Within r²SCAN+rVV10//rev-vdW-DF2, CH3CH2OH/Ru(0001) precovered with dmpd at a density of 1.3 nm⁻² (1.59 nm² cell, dmpd: 2,4-dimethylpentadienyl) (remark: the same calculation in rev-vdW-DF2 missed its lab check on clean surfaces; the clean surface's cell may differ in width) is found to have a ΔE_ads relative to the clean surface (positive = weaker adsorption) of 0.15 eV. Within rev-vdW-DF2, CH3CH2OH adsorbed on Mo(110) precovered with 1.7 C6H6 per nm² (1.75 nm² cell) (remark: this method missed its lab check on clean surfaces; the clean surface's cell may differ in width) is found to have a ΔE_ads relative to the clean surface (positive = weaker adsorption) of 0.18 eV. further O atom added to Rh(211) with an existing O coverage of 7.9 atoms nm⁻² (slab area 1.78 × 10⁻¹⁴ cm² per cell) was studied in RPBE//rev-vdW-DF2 (remark: the same calculation in rev-vdW-DF2 missed its lab check on clean surfaces; the layer rearranges into a higher form than its reference, and a lower one may exist; the clean surface's cell may differ in width), where its ΔE_ads relative to the clean surface (positive = weaker adsorption) equals 1.05 eV. Within RPBE//rev-vdW-DF2, chd adsorbed on Ir(111) precovered with 1.9 (MeCp) per nm² (1.61 nm² cell, chd: 1,3-cyclohexadiene) (remark: the same calculation in rev-vdW-DF2 missed its lab check on clean surfaces; the clean surface's cell may differ in width) is found to have a ΔE_ads relative to the clean surface (positive = weaker adsorption) of 0.71 eV.